First-principles data

Crystal & Symmetry & Method & Result \\
\hline
AgZnGa3 & Cmcm & r²SCAN & average Bader volume of Ag 19.7 Å^3; average Bader volume of Zn 15.7 Å^3; average Bader volume of Ga 17.7 Å^3 \\
Sr₂Au₄In₃Ga & P4̄m2, #115 & r²SCAN & average Bader volume of Sr 20.4 Å^3; average Bader volume of Au 29.1 Å^3; average Bader volume of In 22.0 Å^3; average Bader volume of Ga 19.5 Å^3 \\
YAuAl₄Si₂ & R3̄m, #166 & r²SCAN & average Bader volume of Y 16.4 Å^3; average Bader volume of Au 38.6 Å^3; average Bader volume of Al 7.8 Å^3; average Bader volume of Si 34.4 Å^3 \\
CaY5Te6 & C2/m & r2SCAN+rVV10 & average Bader volume of Ca 14.1 Å^3; average Bader volume of Y 17.4 Å^3; average Bader volume of Te 41.6 Å^3 \\